When monoclinic Ta3NdO9 (No. 11) is calculated with HSE06 (remark: 4f levels left out), the theoretical lowest direct bandgap is 4.99 eV and the theoretical band gap with SOC is 4.72 eV.

We ran r2SCAN+rVV10 on the neutral point defect V_{Te} in orthorhombic Pb3BaTe4 (No. 65) and found that its vacancy-induced change in total magnetic moment is 0.00 μ_B.

When a (101) slab of tetragonal GaNiNb4 (No. 124) (treated as non-magnetic) is calculated with r²SCAN, the surface formation energy is 2.49 J/m².

When orthorhombic CoDy3O6 (No. 36) is calculated with HSE06, on the structure from r2SCAN, the high-frequency dielectric constant is 4.15.